## monoclinic ordered Zr$_{1.75}$Ti$_{0.25}$Co in C2/m, near configuration
DFT-r2SCAN results
density of states within about 0.4 eV of the Fermi energy: 1.054 states/eV per atom
defect–defect interaction energy (negative if attractive): -0.061 eV

## rhombohedral InBP$_{2}$ in R3m
DFT-PBEsol results
density of states within about 0.4 eV of the Fermi energy: 0.136 states/eV per atom

## NdPd3S4 in Pm-3n, no. 223, neutral V_Nd, 32-atom supercell
vdW-DF2 results
density of states within about 0.4 eV of the Fermi energy: 0.746 states/eV per atom
DOS spin polarization near E$_{F}$: 10.32 %
total spin moment m$_{s}$ of the cell: 2.865 Bohr magnetons
largest on-site spin moment: 2.919 Bohr magnetons

## trigonal Co$_{2}$Ni$_{2}$Cu in P-3m1
DFT-r2SCAN results
density of states within about 0.4 eV of the Fermi energy: 0.731 states/eV per atom
DOS spin polarization near E$_{F}$: -60.66 %
largest on-site spin moment: 1.839 Bohr magnetons

## Co4PdSe8 in I-4m2, neutral Se-on-Co antisite, 26-atom cell
DFT-PBEsol results
density of states within about 0.4 eV of the Fermi energy: 0.552 states/eV per atom

## Zr2Ir6B in P4/mmm
r2SCAN-L results
density of states within about 0.4 eV of the Fermi energy: 0.408 states/eV per atom

## tetragonal TiCuGeSi in P4/nmm, neutral Si vacancy, 32-atom supercell
HSEsol results
density of states within about 0.4 eV of the Fermi energy: 0.378 states/eV per atom

## tetragonal MgLaPdSi$_{2}$ in I-4m2, neutral H in an interstitial position, 25-atom supercell
BEEF-vdW results
density of states within about 0.4 eV of the Fermi energy: 0.269 states/eV per atom